Computed values

## NbW₃S₈ (space group Pmm2), +0.75% shear, axes [100] and [001]
PBE+D3(BJ) results
nearest-neighbor distance averaged over all atoms: 2.411 angstrom
shortest Nb–neighbor distance in the first coordination shell: 2.433 angstrom
maximum first-shell bond length around niobium: 2.451 angstrom